The etch step F2(g) → F (on a further Si and a further Si) + F (on the site's neighbour Si), with the surface's Si-Si parted (the first reaction of F2 near the C-Si back bond of (*Si)2(*SiF)CF; C in place of the reacting Si atom) on Si(100)-(2×1), with one F on each dimer atom (1.18 nm² cell) was studied in transition-state theory on rev-vdW-DF2//r2SCAN+rVV10 (remark: r2SCAN+rVV10 missed its lab check on barriers; another bond may react more easily), where its log10 of the rate of crossing the barrier in s⁻¹ (from the gas at 1 Torr, per free site, 25 °C) equals 3.7, its log10 of the rate of crossing the barrier in s⁻¹ (from the gas at 1 Torr, per free site, 250 °C) equals 3.5 and its log10 of the rate of crossing the barrier in s⁻¹ (from the gas at 1 Torr, per free site, 600 °C) equals 3.5.
Within DD-PBE0, the molecular O$_2$ interstitial defect in amorphous InZnO (In/Zn = 2/1) (cavity-adjacent position occupied in the 0 charge state by spin-triplet O$_2$, both O atoms uncoordinated by metal) (remark: a learned potential made the glass; not checked against measurements, and a related check on crystals missed; one site in one model) is found to have an effective correlation energy U of 0.60 eV.